Simulation summary

We ran r2SCAN+rVV10 on Ga3N3OZn (space group P1) and found that its net magnetic moment is 0.00 μB/atom. We ran r2SCAN+rVV10 on La4AsO2 (space group P1) and found that its density is 6.60 g/cm³, its energy above competing phases is 60 meV/atom, its cohesive energy is 5.92 eV/atom and its states at Fermi level is 0.47 per eV per atom. We ran r2SCAN+rVV10 on N3Zn5 (space group R-3m) and found that its net magnetic moment is 0.00 μB/atom. We ran r2SCAN on MoO6PdRu (space group P42nm) and found that its calculated band gap is 0.00 eV. When Na2O6TcW (space group P21/c) is calculated with r2SCAN+U, the shear modulus is 99 GPa and the Young's modulus is 241 GPa. When Al3Li3MnO7 (space group Cm) is calculated with r2SCAN+U, the formation energy is -2.83 eV/atom. We ran HSE06 on CdNa4O3 (space group I-4m2) and found that its calculated least direct gap is 2.57 eV and its calculated band gap with spin-orbit coupling is 2.57 eV. When As4Fe3Hf (space group Pm) is calculated with r2SCAN, the density is 8.15 g/cm³, the energy above competing phases is 90 meV/atom, the cohesive energy is 4.26 eV/atom and the states at Fermi level is 0.47 per eV per atom. We ran r2SCAN on MnAl2Sn (space group Cmcm) and found that its largest atomic moment is 3.12 μB, its magnetisation is 0.00 T, its size of the spin polarisation at Fermi level is 0.00 % and its lead of parallel spins over the best other order is -19 meV per magnetic atom. When Cr3Ni4V9 (space group P4/mmm) is calculated with r2SCAN (remark: the magnetic order is undecided), the largest atomic moment is 2.45 μB, the magnetisation is 0.01 T and the size of the spin polarisation at Fermi level is 14 %. When L21 Fe2HfSi is calculated with HSE06, the calculated least direct gap is 2.05 eV and the calculated band gap with spin-orbit coupling is 1.96 eV. When Ge3MoP5 (space group P-1) is calculated with r2SCAN+rVV10, the formation energy is -0.08 eV/atom. We ran r2SCAN on CuF2LiNaO (space group P21/m) and found that its formation energy is -2.14 eV/atom. When the (20-21) surface plane of CClMgSc (space group P63mc) is calculated with r2SCAN (remark: may be polar), the surface energy is 1.16 J/m2. We ran r2SCAN on BaBe4O5 (space group C2) and found that its calculated band gap is 4.89 eV. When the (100) surface plane of BaK3Mo2Nb2O12 (space group Fdd2) is calculated with PBEsol, the surface energy is 0.97 J/m2. We ran r2SCAN+rVV10 on GeS4V2 (space group Pm) and found that its largest atomic moment is 1.77 μB, its magnetisation is 0.36 T and its size of the spin polarisation at Fermi level is 79 %. When O7WZr2 (space group P1) is calculated with r2SCAN+rVV10, the calculated least direct gap is 2.32 eV. We ran r2SCAN+rVV10 on K3SmSb2 (space group P-3m1) (no spin) and found that its volume is 33.2 Å³/atom. We ran r2SCAN on MoSnTi2 (space group Cmcm) and found that its density is 7.52 g/cm³, its cohesive energy is 4.94 eV/atom and its states at Fermi level is 0.338 per eV per atom. We ran r2SCAN on CaMo (space group P4/nmm) and found that its volume is 28.9 Å³/atom. We ran HSE06 on orthorhombic dicalcium silicide and found that its calculated band gap is 0.67 eV. As measured, Ca2Si (Pnma) has a band gap of 0.9 eV (298 K). We ran r2SCAN+rVV10 on AcFrPo2 (space group Fm-3m) and found that its shear modulus is 17 GPa and its Young's modulus is 44 GPa. We ran r2SCAN+rVV10 on AsAuFe2 (space group P21/m) and found that its volume is 14.9 Å³/atom. When H4NdPd3 (space group I4/mmm) is calculated with r2SCAN+rVV10, the volume is 11.2 Å³/atom. We ran r2SCAN on Ni3P3S5Sc7 (space group Pm) and found that its formation energy is -1.73 eV/atom. We ran r2SCAN+rVV10 on Ni4Bi2S (space group C2/m) and found that its density is 9.71 g/cm³, its energy above competing phases is 42 meV/atom, its cohesive energy is 4.11 eV/atom and its states at Fermi level is 0.64 per eV per atom. We ran the learned potential PET-MAD, at its own relaxed structure and not DFT's on Cd6K (space group I4/mcm) and found that its volume in a learned potential, at its own relaxed structure is 25.72 Å³ per atom, its formation energy in a learned potential, at its own relaxed structures is -0.110 eV per atom and its energy above rivals in a learned potential, at its own relaxed structures is 7 meV per atom. We ran the RPA on formation and cohesion (on r2SCAN's orbitals) on MnMoSb2 (space group P21/m) and found that its cohesive energy by the RPA is 3.65 eV per atom. When CrTeTi6 (space group Pm-3) is calculated with r2SCAN, the volume is 17.2 Å³/atom. We ran r2SCAN+rVV10 on As2Ba2Mn2Te2Zn (space group P-4m2) and found that its bulk modulus is 48 GPa. We ran r2SCAN+rVV10 on AlVSeS3 (space group P1) and found that its density is 3.50 g/cm³, its energy above competing phases is 35 meV/atom and its cohesive energy is 4.45 eV/atom.